Computed values

Task: estimate the HSE06 hybrid DFT result for an indium dopant on a palladium site in pyrite-type PdSe2 (on 1 of 8 sublattice sites).
Answer: DOS within ~0.4 eV of E_F 0.426 states/eV per atom

Q: What does PET-OMat-S (machine-learned potential) give for a neutral N vacancy (next to 6 Nb) in Ta3Nb2N5 (space group P-6m2) (40-atom cell, from the pure elements)?
A: The formation energy E_f is 3.48 eV.

Task: estimate the r2SCAN meta-GGA result for the (010) surface of HgZn2Te3 (space group Imm2) (19.7 Å film).
Answer: surface formation energy 0.30 J m-2

Task: estimate the r2SCAN meta-GGA result for a neutral Ta vacancy in Ta4NiAl (space group P4/mcc) (24-atom cell).
Answer: average outward breathing displacement of the defect's nearest neighbours -0.032 Å and largest host-atom relaxation distance 0.429 Å

Q: What does AM05 give for Pd2SrSi2 (space group I4/mmm)?
A: The DOS within ~0.2 eV of E_F is 0.569 states/eV per atom.

Q: What does evGW@r²SCAN give for neutral antisite indium on the aluminum sublattice in Al3GaIn2As6 (space group P31m) (periodic cell with 36 atoms)?
A: The calculated width of the largest electronic gap close to E_F is 1.633 eV and the calculated gap between the highest occupied and lowest unoccupied levels is 1.633 eV.

Task: estimate the MS-PBEl result for B20 NiSi (space group P213).
Answer: DOS within ~0.4 eV of E_F 0.343 states/eV per atom

Q: What does sX-LDA give for SrH2PbO2Br2 (space group Cm)?
A: The calculated direct gap E_g,dir is 3.919 eV.

Q: What does HSE06 hybrid DFT give for In2RbCsO2 (space group Cm)?
A: The calculated direct gap E_g,dir is 1.934 eV.

Q: What does HSE06 hybrid DFT give for Ag substituting for V in D022 VAl3 (space group I4/mmm) (1 in 9)?
A: The substitution energy E_sub is 2.62 eV.

Q: What does LDA+U give for a 2D sheet of VOF2 (space group Imm2) (2-layer)?
A: The highest spin moment of any atom is 1.063 μB.

Q: What does r²SCAN+rVV10 give for a gold dopant on a palladium site in Ag5Pd (space group Cmmm) (on 1 of 6 sublattice sites) (remark: doubtful)?
A: The substitution energy E_sub is 0.11 eV.

Task: estimate the DFT-LDA result for Pt substituting for Au in AuPO4 (space group C2/c) (1 in 6).
Answer: net spin magnetic moment per cell 1 μB and highest spin moment of any atom 0.503 μB

Task: estimate the r2SCAN meta-GGA result for a (010)-oriented Y3C surface (space group Immm) (9.9 Å thick film).
Answer: calculated energy band gap 0.00 eV

Q: What does PBEsol+D3(BJ) give for the (100) surface of Cu2InAlTe4 (space group I-4) (9.1 Å film)?
A: The electron affinity is 3.71 eV.

Task: estimate the DFT (PBEsol) result for Pb6STe5 (space group P-3m1) (remark: without LO-TO splitting).
Answer: highest phonon wavenumber at q = 0 (without LO–TO splitting) 181 cm⁻¹

Task: estimate the SCAN0 result for Bi substituting for P in Cs2Ca2PAs (space group P4mm) (25% Bi).
Answer: calculated width of the largest electronic gap close to E_F 2.922 eV and calculated gap between the highest occupied and lowest unoccupied levels 2.922 eV

Q: What does r2SCAN meta-GGA give for Ni substituting for Al (next to 8 Al and 4 Mn) in Mn5Al8 (space group R3m) (1 in 16) (remark: doubtful: the cell isn't fully relaxed)?
A: The DOS within ~0.4 eV of E_F is 0.472 states/eV per atom, the spin polarisation near the Fermi level is -29.09 %, the net spin magnetic moment per cell is 29.06 μB and the highest spin moment of any atom is 3.518 μB.

Q: What does r2SCAN meta-GGA give for a neutral selenium-site vacancy (site 4 of 4) in Pb7SSe4Te2 (space group I4mm) (periodic cell with 28 atoms)?
A: The largest host-atom relaxation distance is 0.747 Å.

Task: estimate the DFT (PBEsol) result for a neutral carbon-site vacancy (site 1 of 4) in Ge7SiC4 (space group P3m1) (periodic cell with 36 atoms).
Answer: DOS within ~0.4 eV of E_F 0.154 states/eV per atom

Q: What does SCAN+rVV10 give for PdNiCo3Fe5 (space group Cm)?
A: The DOS within ~0.4 eV of E_F is 0.786 states/eV per atom, the spin polarisation near the Fermi level is -65.33 % and the highest spin moment of any atom is 3.081 μB.

Task: estimate the PBEsol+D3(BJ) result for AsS2 (space group P-3m1).
Answer: DOS within ~0.4 eV of E_F 0.412 states/eV per atom

Task: estimate the DFT (PBEsol) result for WTa2ZrC4 (space group I-4m2).
Answer: DOS within ~0.2 eV of E_F 0.343 states/eV per atom, Voigt–Reuss–Hill shear modulus 217.5 GPa, Hill-averaged Young's modulus 534.2 GPa, elastic constant C11 722.3 GPa, elastic constant C12 127.9 GPa and elastic constant C13 123.1 GPa

Task: estimate the HSE06 hybrid DFT result for Mg substituting for Si in Pt2Si (space group I4/mmm) (1 in 8) (remark: doubtful: it includes the strain energy of another functional's geometry).
Answer: substitution energy E_sub 0.47 eV